Simulation summary

| compound | case | method | remark | 0 K thermochemical threshold energy [eV] |
|---|---|---|---|---|
| gas-phase dissociative ionization e⁻ + BH(NEt2) → B(NEt2)⁺ + H + 2 e⁻ | - | B2GP-PLYP-D3(BJ)//ωB97X-D3(BJ) | not checked against measurements | 10.87 |
| the gas-phase dissociative electron attachment e⁻ + BH2(PH3) → BH(PH3) + H⁻ | - | PBE0-D3(BJ)//ωB97X-D3(BJ) | not checked against measurements | 3.47 |
| gas-phase dissociative ionization e⁻ + BCl2(NHMe) → BCl2 + NHMe⁺ (rearranged) + 2 e⁻ | - | PBE0-D3(BJ)//ωB97X-D3(BJ) | not checked against measurements | 11.54 |
| gas-phase ion-pair formation e⁻ + Mg(NEtMe)(OH) → Mg(NEtMe)⁺ (rearranged) + OH⁻ + e⁻ | - | PBE0-D3(BJ)//ωB97X-D3(BJ) | not checked against measurements | 9.56 |
| gas-phase dissociative electron attachment e⁻ + Mo(NtBu)2 → Mo(NtBu) + NtBu⁻ | - | B2GP-PLYP-D3(BJ)//ωB97X-D3(BJ) | not checked against measurements; a ground state's spin is unsure; spin-contaminated | 4.87 |
| gas-phase dissociative ionization e⁻ + Ru(allyl)Br → Ru(allyl) + Br⁺ + 2 e⁻ | - | PBE0-D3(BJ)//ωB97X-D3(BJ) | not checked against measurements | 15.44 |
| SiH₃⁻ formation from Co(SiH₃)(CO)₄ by gas-phase DEA with loss of neutral Co(CO)₄ | - | r2SCAN-D4//ωB97X-D3(BJ) | not checked against measurements; the double hybrid and the other functionals disagree | 1.23 |
| the gas-phase ion-pair formation e⁻ + Ru(PhEt)(dmbd) → Ru(PhEt)⁻ + dmbd⁺ + e⁻ | PhEt: ethylbenzene, dmbd: 2,3-dimethylbutadiene | PBE0-D3(BJ)//ωB97X-D3(BJ) | not checked against measurements | 11.45 |
| CHBrI⁻ + I dissociation channel of electron attachment to an isolated CHBrI₂ molecule | - | PBE0-D3(BJ)//ωB97X-D3(BJ) | not checked against measurements | 0.20 |
| gas-phase reaction e + AlCl₂(OSiH₃) → SiH₃O⁺ + AlCl₂⁻ + e (ion-pair formation, rearranged cation) | - | ωB97M-V//ωB97X-D3(BJ) | not checked against measurements | 9.42 |
| the gas-phase dissociative ionization e⁻ + CH2=C=CH2 → CH2C≡CH + H⁺ + 2 e⁻ | parent molecule: allene | ωB97M-V//ωB97X-D3(BJ) | - | 17.33 |
| dissociation of an isolated SnF₄ molecule into SnF₃ and F⁻ upon capture of a free electron | - | ωB97M-V//ωB97X-D3(BJ) | not checked against measurements | 1.17 |
| gas-phase dissociative electron attachment e⁻ + InMe(iPr) → In(iPr) + CH3⁻ | - | ωB97M-V//ωB97X-D3(BJ) | not checked against measurements | 1.13 |
| gas-phase dissociative electron attachment e⁻ + MoO2Cl(OMe) → MoOCl(OMe) + O⁻ | - | PBE0-D3(BJ)//ωB97X-D3(BJ) | not checked against measurements | 4.75 |
| OH⁻ formation from H₃PO₄ by gas-phase DEA with loss of neutral PO(OH)₂ | parent molecule: phosphoric acid | ωB97M-V//ωB97X-D3(BJ) | not checked against measurements | 3.48 |
| SiHCl⁻ + Cl dissociation channel of electron attachment to an isolated SiHCl₂ molecule | - | CCSD(T)//ωB97X-D3(BJ) | not checked against measurements | 2.15 |
| gas-phase dissociative electron attachment e⁻ + Al(EtCp) → Al⁻ + EtCp | - | PBE0-D3(BJ)//ωB97X-D3(BJ) | not checked against measurements | 3.38 |
| OsOCl⁻ + Cl dissociation channel of electron attachment to an isolated OsOCl₂ molecule | - | PBE0-D3(BJ)//ωB97X-D3(BJ) | not checked against measurements | 1.59 |
| gas-phase ion-pair formation e⁻ + InMe(SiH3) → InMe⁺ + SiH3⁻ + e⁻ | - | PBE0-D3(BJ)//ωB97X-D3(BJ) | not checked against measurements | 7.12 |
| the gas-phase dissociative ionization e⁻ + NbO(OMe)3 → Nb(OMe)3 + O⁺ + 2 e⁻ | - | PBE0-D3(BJ)//ωB97X-D3(BJ) | not checked against measurements | 21.47 |
| the gas-phase dissociative electron attachment e⁻ + WO2S → WOS + O⁻ | - | ωB97M-V//ωB97X-D3(BJ) | not checked against measurements; a ground state's spin is unsure; spin-contaminated | 4.78 |
| gas-phase dissociative electron attachment e⁻ + InMe(NH2)2 → InMe(NH2)⁻ + NH2 | - | ωB97M-V//ωB97X-D3(BJ) | not checked against measurements; a structure keeps a stray imaginary mode | 1.69 |
| formation of the AsH(SiH₃)⁺/H⁻ ion pair (cation rearranged) in electron collisions with free AsH₂(SiH₃) molecules | - | CCSD(T)//ωB97X-D3(BJ) | not checked against measurements | 10.47 |
| gas-phase dissociative ionization e⁻ + Mo(EtCp)2H2 → Mo(EtCp)2H + H⁺ + 2 e⁻ | - | PBE0-D3(BJ)//ωB97X-D3(BJ) | not checked against measurements | 16.33 |